DFT (r2SCAN) gives a pair made of a carbon antisite on the silicon site and a vanadium dopant on a silicon site in 4H-carborundum (4H, charge +1, sites Si[4 C, 1.88–1.89 Å] and Si[4 C, 1.89–1.90 Å]) (remark: such values missed their lab check) a defect-induced change in the 1s binding energy of one carbon atom 1.0 Å from the center of the defect (initial-state model, relative to the perfect crystal) of 1.37 eV, a defect-induced change in the 1s binding energy of one carbon atom 1.5 Å from the center of the defect (initial-state model, relative to the perfect crystal) of 4.01 eV, a ΔE_B(C 1s) relative to the perfect crystal (initial state, mean of 2 atoms 2.3 Å from the defect centre) of 1.18 eV, a ΔE_B(C 1s) relative to the perfect crystal (initial state, mean of 2 atoms 2.5 Å from the defect centre) of 0.73 eV, a defect-induced change in the 1s binding energy of one carbon atom 3.0 Å from the center of the defect (initial-state model, relative to the perfect crystal) of 1.11 eV and a defect-induced change in the 1s binding energy of one carbon atom 3.3 Å from the center of the defect (initial-state model, relative to the perfect crystal) of 0.72 eV.